At the HSE06 on r2SCAN geometries level, an In atom (bonded to 5 O at 2.07 to 2.40 Å) in amorphous In-Ga-Zn oxide (In:Ga:Zn = 2:1:1) (defect-free, quenched sample 1) (remark: such values missed their lab check, which had only other elements; a learned potential made the glass) shows a QCC C_Q for In-115 of 182 MHz.

At the scalar-relativistic r2SCAN level, a free pair of neutral gold and thallium atoms (lowest electronic state found, the interaction energy over the bare nuclei's repulsion) (remark: not checked against measurements) shows a Coulomb screening function at an internuclear distance of 0.45 Å of 0.0405, a Coulomb screening function at an internuclear distance of 0.5 Å of 0.0314, a Coulomb screening function at an internuclear distance of 0.6 Å of 0.0198, a Coulomb screening function at an internuclear distance of 0.7 Å of 0.0131, a Coulomb screening function at an internuclear distance of 0.8 Å of 0.00882 and a Coulomb screening function at an internuclear distance of 0.9 Å of 0.00606.

According to DFT-HSE06, a N-on-O substitution (NO) in ferroelectric orthorhombic ZrO2 (on the 4a site with 3 Zr + 1 O neighbours at a mean 2.23 Å) has a minimum N–O interatomic distance in charge state +5 of 1.25 angstrom, a N off-site displacement, q = +5 of 1.88 angstrom, a minimum N–O interatomic distance in charge state +4 of 1.32 angstrom, a N off-site displacement, q = +4 of 1.59 angstrom, a minimum N–O interatomic distance in charge state +3 of 1.42 angstrom and a N off-site displacement, q = +3 of 1.46 angstrom.

At the DFT-PBEsol level, Ni2Ta9S6 in P-62m, no. 189 (r2SCAN structure) shows a resistivity–mean free path product for transport along a, constant-λ approximation of 145 ×10⁻¹⁶ Ω m², a (ρ₀λ)_c, constant mean free path of 22.1 ×10⁻¹⁶ Ω m² and a ρ0λ from the directionally averaged conductivity in the constant-mean-free-path approximation of 50.8 ×10⁻¹⁶ Ω m².

According to DFT-HSE06, a Fe-on-Si substitution (FeSi) in β-Si3N4 (charge +1, spin 5/2, about Cs symmetry, nucleus: Fe with 4 N at 1.84 to 2.00 Å, part of the defect and with the most spin) (remark: transition-metal guests' couplings missed their lab check; a state with opposed spins is lower; not HSE06's ground state; the orbital term is left out, and may be large) has a ⁵⁷Fe Fermi contact coupling of -10.9 MHz and an anisotropic ⁵⁷Fe hyperfine coupling constant b (A∥ = a + 2b) of -1.58 MHz.

At the DFT-r2SCAN level, interstitial Ni in YAl3N4 in Cm (an ordered alloy) (remark: a lower state may be missing) shows a number of unpaired electrons per defect of charge +3 of 1, a number of unpaired electrons per defect of charge +2 of 2, a number of unpaired electrons per defect of charge +1 of 1, a number of unpaired electrons per defect of charge 0 of 0.0, a Ni local moment for q = +3 (PAW sphere) of 0.67 Bohr magnetons and a Ni local moment for q = +2 (PAW sphere) of 1.38 Bohr magnetons.

At the HSE06 on r2SCAN+rVV10 geometries level, Ca-doped tetragonal (P42/nmc) ZrO2 with Ca on 6.25% of cation sites and compensating vacancies on 3.12% of O sites (clamped to the polar phase's (111) plane at -2% biaxial strain, in its own lowest orientation, one quasi-random Zr30Ca2O62 cell) (remark: not checked against measurements; the tetragonal cell is distorted, and is tetragonal only on average) shows a theoretical Eg (counting any defect levels) of 5.5 eV.

At the PBEsol ΔSCF on r2SCAN+rVV10 geometries level, a surface Ga atom (bonded to 5 O; 2.1 Å below the adsorbate-free surface's top heavy atom) beside intact adsorbed InCl3 on non-crystalline InGaZnO4 carrying 6.9 OH per nm² of surface (coverage 0.86 per nm²) (remark: its lab check passed, but had no case like this; one small patch, and a learned potential made the glass; the surface is metastable, as it has a lower form; partly dissociated, with a bond stretched by over 18%; a bond of the surface opens) shows a binding energy offset of the gallium 2p3/2 photoemission peak from the substrate's own peak of 0.14 eV.

At the r2SCAN+rVV10 level, OH precursor or reactant on an unpassivated β-Mo2N(001) surface (coverage 0.69 per nm², intact) (remark: the surface is metastable, as it has a lower form) shows an E_def,surf of 0.25 eV, an E_def(adsorbate) of 0.00 eV, an adsorbate-slab interaction energy, excluding deformation energies of -4.22 eV, a nonlocal dispersion contribution to the adsorption energy of -0.10 eV, an adsorption-induced change in zero-point energy of 0.12 eV and a largest harmonic wavenumber of the adsorbed species of 3789 cm⁻¹.

At the RPA+rSE@PBEsol//r2SCAN+rVV10 level, AlMe3 adsorbed on 4H-SiC(000-1), with one H on each top C atom (coverage 1.02 per nm², intact) (remark: not checked against measurements; counts from the monomer, though the vapour can be largely dimers) shows an E_ads (negative for stable adsorption) of -0.41 eV.

According to RPBE//rev-vdW-DF2, the decomposition of surface-bound SiCl2 to surface-bound SiCl and Cl on Rh(111) with 15.9 coadsorbed Si atoms per nm² (1.01 nm² cell) (remark: not checked against measurements) has a reaction energy E_rxn, non-interacting separate adsorbates of 0.22 eV.

At the r2SCAN+rVV10 level, a surface O atom (bonded to H and 2 Ga; 0.2 Å below the adsorbate-free surface's top heavy atom) beside reacted acetylacetone (enol) (split into C5H7O2 (on Ga) and H (on O)) on pristine β-Ga2O3(010) (coverage 0.73 per nm²) (remark: the surface is metastable, as it has a lower form; other products may be lower) shows a length of the O–H bond of 0.96 angstrom and a length of the O–Ga bond of 1.93 angstrom.

According to harmonic transition-state theory on rev-vdW-DF2, the reaction WF6* + SiH3* → WF5* + SiH3F* on the Si-terminated tetragonal WSi2(112) surface (remark: this method missed its lab check on barriers; only an estimate, as no saddle converged) has a lg(kf/s⁻¹) at 200 °C, site-normalised, unit coverages of 5.8, a lg(kf/s⁻¹) at 300 °C, site-normalised, unit coverages of 6.8, a lg(kf/s⁻¹) at 400 °C, site-normalised, unit coverages of 7.4 and a log10 of the reverse rate coefficient in s⁻¹ per surface site at 300 °C, for unit coverages of the reacting species of 6.5.

At the ωB97M-V/SMD//B3LYP-D4 level, Si-N cleavage by F⁻(aq) + NH4⁺(aq) in Si(NH2)2(OH)-NHSiH3 (SiN cluster model) (3 further explicit waters, etchant at 1 mol/L, its parts already together, associative path) (remark: this method missed its lab check; in ωB97M-V/SMD it lies below a neighboring minimum, so is no barrier from that side) shows a Gibbs free energy of the second transition state (H transfer) relative to the separated reactants at 25 °C of 26.3 kJ mol⁻¹ and a Gibbs free energy of TS3 (H transfer) relative to the separated reactants at 25 °C of -0.5 kJ mol⁻¹.

At the PBEsol (partly with r2SCAN force constants) + T-matrix and Boltzmann transport level, a Se-on-O substitution (SeO) in ZnO (neutral, 1e20 defects/cm³, averaged over directions) (remark: the same calculation in r2SCAN missed its lab check) shows a κL (300 K, defect mass perturbation only) of 40.1 W/m-K and a phonon thermal conductivity at 300 K with defect-induced force-constant changes but no mass difference of 35.4 W/m-K.

At the scalar-relativistic MP2 level, a free pair of neutral zinc and barium atoms (lowest electronic state found, relative to the separate atoms) (remark: not checked against measurements) shows an E_int at R = 1 Å of 177.3 eV, an E_int at R = 1.1 Å of 114.8 eV, an E_int at R = 1.2 Å of 76.47 eV, an E_int at R = 1.3 Å of 51.97 eV, an E_int at R = 1.4 Å of 35.80 eV and an E_int at R = 1.5 Å of 24.98 eV.